Simulation summary

With DFT (r2SCAN), we obtain for the Li_Zn defect in Au7 Zn1 in Fm-3m, No. 225 (substitution level 1/4) a DOS within ~0.4 eV of EF of 0.291 states/eV per atom.

Calculations on the neutral V_F defect (site 1 of 2) in CaIrO3-type NaZnF3 (30-atom supercell) with mBJ yield a max. atomic spin moment ms of 0.109 μB.

With EAM (force field), we obtain for Ag4 Fe5 Ni1 in Pmmm, No. 47 a G_VRH of 23.35 GPa, a Young's modulus (Voigt–Reuss–Hill average) of 65.81 GPa, a maximum phonon frequency at Γ (simulation cell) of 232.2 cm^-1, a Hill-averaged Poisson ratio of 0.409, a vL (polycrystal) of 4.128 km/s and a S-wave velocity of the polycrystalline material of 1.620 km/s.

With DFT (PBEsol), we obtain for the Zn_Mn defect in Mn2 O6 Y1 in P-31m, No. 162 (substitution level 1/6) a DOS within ~0.4 eV of EF of 0.487 states/eV per atom, a degree of spin polarisation around EF of 95.64 %, a net spin magnetization integrated over the cell of 10 μB and a max. atomic spin moment ms of 1.960 μB.

With DFT (r2SCAN), we obtain for Ag1 Au1 K2 S1 Se1 in Cm, No. 8 an orientationally averaged effective hole mass (harmonic average) of 0.370 m0, a G_VRH of 17.95 GPa, a Young's modulus (Voigt–Reuss–Hill average) of 44.02 GPa, a formation energy referenced to the P-6m2 phases of K2AgAuS2 and K2AgAuSe2 of 3.806 meV/atom, a Hill-averaged Poisson ratio of 0.226 and a vL (polycrystal) of 3.123 km/s.

With DFT (r2SCAN), we obtain for the neutral V_As defect (8-fold site) in As3 Si1 Ti2 in P-4m2, No. 115 (48-atom supercell) an average outward movement of the atoms coordinating the defect site of -0.077 Å and a max. displacement of host atoms of 0.191 Å.

With PET-OMat-S (machine-learned potential), we obtain for a neutral As vacancy (8-fold site) in RbK3Cu2As2 in Pm (32-atom cell, from the pure elements) (remark: doubtful: a label or description may not fit the structure that was computed) an energy of formation of 3.01 eV.

With DFT (PBEsol), we obtain for a neutral O vacancy (next to 2 La and 2 Lu) in La4YLuO9 in Cm (30-atom cell, from the pure elements) an energy of formation of 6.52 eV.

With OFR2, we obtain for the (100) surface of Cr4 Ru1 in I4/m, No. 87 (d_slab = 12.8 Å) a DOS within ~0.2 eV of EF of 1.079 states/eV per atom.

Calculations on the (11-20) surface of Ba2 Cu1 P1 Pd6 in R-3m, No. 166 (d_slab = 6.8 Å) with DFT (r2SCAN) yield a WF of 3.34 eV.

With PET-OMat-S (machine-learned potential), we obtain for the N_C defect (site 3 of 3) in Al1 C3 Ru1 Ti5 in R3m, No. 160 (substitution level 1/12) a substitutional energy of -2.03 eV.

With DFT (r2SCAN), we obtain for the In_Fe defect in Fe1 O6 Rb2 Se2 in R-3m, No. 166 (substitution level 1/4) a net spin magnetization integrated over the cell of 11 μB and a max. atomic spin moment ms of 3.378 μB.

Calculations on Al7 Ge1 Mg4 in C2, No. 5 (long dopant–dopant distance) with HISS (remark: doubtful: it includes the strain energy of another functional's geometry) yield an energy change ΔE on forming the pair from isolated defects of -0.133 eV.

With DFT (PBEsol), we obtain for ordered Zn0.875Hg0.125Se0.25Te0.5S0.25 in P1, No. 1 a cell volume per atom of 25.0 Å³/atom.

Calculations on the neutral Sn_Se defect in Cu2 S2 Se1 Sn1 in Cm, No. 8 (36-atom supercell, referenced to the pure elements) with hybrid DFT (HSE06) (remark: doubtful: it includes the strain energy of another functional's geometry) yield an energy of formation of 1.73 eV.

Calculations on the Cl_S defect in ordered CuAlS0.5Te1.5 in C2, No. 5 (substitution level 1/4) with DFT (LDA) (remark: doubtful: it includes the strain energy of another functional's geometry) yield a substitutional energy of 1.84 eV.